When Sc at the Σ3(111)[1-10] symmetric tilt CTB of fcc Cu (on Cu sites, solute coverage 3.01 atoms/nm²) is calculated with LAK + Landauer transport (remark: the same calculation in r2SCAN missed its lab check on pure metals' clean boundaries; the solute hardly binds there; the solute's site lies off the boundary plane; may not be converged), the Δγ$_{GB}$ (specific resistance change from the clean GB) is 0.259 fΩ m², the Sharvin-corrected specific resistance is 0.285 fΩ m², the mean electron reflection probability is 24.1 % and the areal Landauer conductance is 0.8458 ×10¹⁵ S/m².
When Co-for-Si substitution at the (011) twin boundary of MnP-structure NiSi (solute coverage 1.51 atoms/nm²) is calculated with r²SCAN + Landauer transport (remark: this method missed its lab check on pure metals' clean boundaries; the solute hardly binds there; the solute's site lies off the boundary plane; what a magnetic solute adds depends strongly on the functional; may not be converged), the Δγ$_{GB}$ (specific resistance change from the clean GB) is 0.63 fΩ m², the Sharvin-corrected specific resistance is 2.47 fΩ m², the mean electron reflection probability is 58.1 % and the areal Landauer conductance is 0.2356 ×10¹⁵ S/m².